DFT results

When MgZn6Ga [Pmm2, No. 25] is calculated with r2SCAN, the width of hyperbolic range is 0.00 eV and the mean interband ε2 from 800 to 2500 nm is 62.

We ran r2SCAN on ThGa [Pnma, No. 62] and found that its width of hyperbolic range is 0.00 eV and its mean interband ε2 from 800 to 2500 nm is 35.

We ran r2SCAN on Mg3Rh2CuIn3 [P-62m] and found that its width of hyperbolic range is 0.00 eV and its mean interband ε2 from 800 to 2500 nm is 49.

We ran r2SCAN on Ta3Ru [Cmcm, No. 63] and found that its width of hyperbolic range is 0.00 eV and its mean interband ε2 from 800 to 2500 nm is 54.

When CaPt2Al9 [I41/amd, No. 141] is calculated with r2SCAN, the width of hyperbolic range is 0.00 eV and the mean interband ε2 from 800 to 2500 nm is 60.

We ran r2SCAN+rVV10 on In2AlSe4 [I-42m, No. 121] and found that its width of hyperbolic range is 0.10 eV and its mean interband ε2 from 800 to 2500 nm is 1.1.

When Rh2Bi3 [R-3c, No. 167] is calculated with r2SCAN, the width of hyperbolic range is 0.00 eV and the mean interband ε2 from 800 to 2500 nm is 49.

We ran r2SCAN on Mg4Rh3Pd [I4/mmm, No. 139] and found that its width of hyperbolic range is 0.00 eV and its mean interband ε2 from 800 to 2500 nm is 21.

When La4ZrN5 [I4, No. 79] is calculated with r2SCAN, the width of hyperbolic range is 0.00 eV and the mean interband ε2 from 800 to 2500 nm is 2.7.

When ordered Ba0.2Sr0.8Mg [P4/mmm, No. 123] is calculated with r2SCAN, the width of hyperbolic range is 0.00 eV and the mean interband ε2 from 800 to 2500 nm is 20.

When YRhAl [Pnma, No. 62] is calculated with r2SCAN, the width of hyperbolic range is 0.00 eV and the mean interband ε2 from 800 to 2500 nm is 45.

When Ca2Pd3ZnAs4 [P-4m2, No. 115] is calculated with r2SCAN, the width of hyperbolic range is 0.00 eV and the mean interband ε2 from 800 to 2500 nm is 30.

We ran r2SCAN on LiMg2In3 [Cmmm, No. 65] and found that its width of hyperbolic range is 0.00 eV and its mean interband ε2 from 800 to 2500 nm is 23.

We ran r2SCAN on SrAu2Sn2 [I4/mmm] and found that its width of hyperbolic range is 0.00 eV and its mean interband ε2 from 800 to 2500 nm is 26.

When CaPdAu2 [R-3m, No. 166] is calculated with r2SCAN, the width of hyperbolic range is 0.00 eV and the mean interband ε2 from 800 to 2500 nm is 38.

We ran r2SCAN on Ba3Hg10In [Immm, No. 71] and found that its width of hyperbolic range is 0.00 eV and its mean interband ε2 from 800 to 2500 nm is 48.

When Ba2RhPt [R3m, No. 160] is calculated with r2SCAN+rVV10, the width of hyperbolic range is 0.00 eV and the mean interband ε2 from 800 to 2500 nm is 14.

When La3Cu6Ga5 [Immm, No. 71] is calculated with r2SCAN, the width of hyperbolic range is 0.00 eV and the mean interband ε2 from 800 to 2500 nm is 43.

We ran r2SCAN on Pd2Te2Se [P21/m] and found that its width of hyperbolic range is 0.00 eV and its mean interband ε2 from 800 to 2500 nm is 48.

When Mg3RhIn3 [P63/mmc, No. 194] is calculated with r2SCAN, the width of hyperbolic range is 0.00 eV and the mean interband ε2 from 800 to 2500 nm is 46.

We ran r2SCAN on LaPd8Pt4 [I4/mmm, No. 139] and found that its width of hyperbolic range is 0.00 eV and its mean interband ε2 from 800 to 2500 nm is 54.

When ZrNi5Si [P4/mmm, No. 123] is calculated with r2SCAN, the width of hyperbolic range is 0.00 eV and the mean interband ε2 from 800 to 2500 nm is 31.

When Y2RuPt3Al4 [P-4m2] is calculated with r2SCAN, the width of hyperbolic range is 0.00 eV and the mean interband ε2 from 800 to 2500 nm is 34.

We ran r2SCAN on LaPtGa2 [Cmcm] and found that its width of hyperbolic range is 0.00 eV and its mean interband ε2 from 800 to 2500 nm is 39.